Calculated properties

Compound, Case, Method, Remark, Reaction energy with each species adsorbed separately [eV]
"transfer of one hydrogen atom from NH₃* to the surface, leaving NH₂*, on Ru(0001) initially covered with 1.9 Cp rings/nm²", A = 1.59 nm², RPBE//rev-vdW-DF2, not checked against measurements, -0.19
"F-transfer step from adsorbed SiHF₃ to the Mo(110) surface, SiHF₃* → SiHF₂* + F*", -, rev-vdW-DF2, not checked against measurements, -1.25